{"formula": "HfCoAl", "sg": "P-62m, hexagonal", "case": "(10-10) surface plane, 5.9 Å slab", "xc": "HSE06", "theoretical E_gap [eV]": 0.00}
{"formula": "Ag5Cu4", "sg": "Fmmm, orthorhombic", "case": "(010) surface plane, 4.0 Å slab", "xc": "optPBE-vdW", "theoretical E_gap [eV]": 0.00}
{"formula": "NbS2", "sg": "R-3m, rhombohedral", "case": "2D form, N = 2 layers", "experiment": "bulk NbS2 (2H, P63/mmc): band gap = 0 eV (a metal, no gap)", "xc": "rev-vdW-DF2", "theoretical E_gap [eV]": 0.00}
{"formula": "InAl4P4As", "sg": "R3m, rhombohedral", "case": "(11-20) surface plane, 5.9 Å slab", "xc": "PBEsol+D3(BJ)", "theoretical E_gap [eV]": 0.42}
{"formula": "CrCu8", "sg": "I4/mmm", "case": "(001) surface, 7.3 Å film", "xc": "HSE06", "theoretical E_gap [eV]": 0.00}
{"formula": "LaIrZn", "sg": "Pnma, orthorhombic", "case": "(100) surface plane, 10.6 Å slab", "xc": "HSE03", "theoretical E_gap [eV]": 0.00}
{"formula": "MgPd2Cu", "sg": "Fm-3m", "case": "(110) surface, 8.6 Å film", "xc": "HSE06", "theoretical E_gap [eV]": 0.00}
{"formula": "MgZr2Mo", "sg": "P4/mmm, tetragonal", "case": "(110) surface plane, 9.6 Å slab", "xc": "HSE12s", "theoretical E_gap [eV]": 0.00}
{"formula": "La4YAu5", "sg": "P4/mmm, tetragonal", "case": "(101) surface plane, 14.4 Å slab", "xc": "HSE06", "theoretical E_gap [eV]": 0.00}
{"formula": "IrCo5Al6", "sg": "Cmmm", "case": "(010) surface, 6.1 Å film", "xc": "vdW-DF-cx", "theoretical E_gap [eV]": 0.00}
{"formula": "K2Rh2SeS3", "sg": "Cm", "xc": "HSE06", "theoretical E_gap [eV]": 2.13}
{"formula": "Cs2AgGaCl6", "sg": "Fm-3m, cubic", "case": "(110) surface plane, 10.8 Å slab", "xc": "HSE06", "theoretical E_gap [eV]": 3.06}
{"formula": "La4P4SeS3", "sg": "Pmn21, orthorhombic", "xc": "r²SCAN", "theoretical E_gap [eV]": 0.53}
{"formula": "HfTiIrAl8", "sg": "I4/mmm, tetragonal", "xc": "PBEsol+D3(BJ)-ATM", "theoretical E_gap [eV]": 0.00}
{"formula": "RuRhAl2", "sg": "Fm-3m, cubic", "xc": "HSEsol", "theoretical E_gap [eV]": 0.00}
{"formula": "CdSn3Te4", "sg": "P4/mmm, tetragonal", "case": "(110) surface plane, 6.2 Å slab", "experiment": "CdSn3Te4 (rock salt, Fm-3m): optical gap = 0.8 eV (film, direct, optical transmittance)", "xc": "HSE06", "remark": "doubtful", "theoretical E_gap [eV]": 0.42}
{"formula": "YRhNiB2C", "sg": "I-4m2, tetragonal", "case": "(100) surface plane, 3.6 Å slab", "xc": "HSE06", "theoretical E_gap [eV]": 0.00}
{"formula": "Ca4PtAu", "case": "(001) surface slab, ~11 Å thick, indexed on the ordered crystal's axes, outermost Ca replaced by Cd", "xc": "HSE06", "theoretical E_gap [eV]": 0.00}
{"formula": "Ca2Rh6B", "sg": "Fm-3m, cubic", "xc": "HSE06", "theoretical E_gap [eV]": 0.00}
{"formula": "AgAlTe2", "sg": "Pmn21, orthorhombic", "case": "(010) surface plane, 8.8 Å slab", "experiment": "bulk AgAlTe2 (chalcopyrite, I-42d): band gap = 2.27 eV (direct)", "xc": "HSE06", "theoretical E_gap [eV]": 1.32}
{"formula": "Cd4ZnSeTe4", "sg": "I-4m2, tetragonal", "case": "(100) surface plane, 9.0 Å slab", "xc": "HSE06", "theoretical E_gap [eV]": 2.12}
{"formula": "Ca2HfO4", "sg": "Pbam", "case": "(100) surface, 5.7 Å film", "xc": "r²SCAN+SOC", "theoretical E_gap [eV]": 2.28}
{"formula": "Fe2CoNiPt2", "sg": "Amm2", "xc": "GAM", "theoretical E_gap [eV]": 0.00}
{"formula": "NbTeSeI2", "sg": "C2/m, monoclinic", "case": "2D form, 1L", "xc": "HSE06+D3", "theoretical E_gap [eV]": 1.95}
{"formula": "KIrF6", "sg": "R-3m, rhombohedral", "case": "(11-20) surface plane, 3.8 Å slab", "xc": "HSE06", "theoretical E_gap [eV]": 1.95}
{"formula": "Sn2SiGe2", "sg": "C2/m, monoclinic", "case": "(010) surface plane, 5.7 Å slab", "xc": "GGA-PBEsol", "theoretical E_gap [eV]": 0.00}
{"formula": "PtPd4", "sg": "I4/m, tetragonal", "case": "(110) surface plane, 8.7 Å slab", "xc": "HSE12s", "theoretical E_gap [eV]": 0.00}
{"formula": "Mg2Cd3S5", "sg": "Imm2", "case": "(100) surface, 8.1 Å film", "xc": "GGA-PBEsol", "theoretical E_gap [eV]": 2.25}
{"formula": "Co", "case": "(0001) surface slab, thickness of about 15 Å, with substitution of the outermost Co by Fe", "xc": "GGA-PBEsol", "theoretical E_gap [eV]": 0.00}
{"formula": "GdCd3", "sg": "P63/mmc, hexagonal", "xc": "HSEsol", "theoretical E_gap [eV]": 0.00}
{"formula": "Na4AgI5", "sg": "R-3m, rhombohedral", "xc": "GGA-PBEsol", "theoretical E_gap [eV]": 2.49}
{"formula": "ZnAl2O4", "sg": "Cmcm, orthorhombic", "xc": "HSE06", "theoretical E_gap [eV]": 5.43}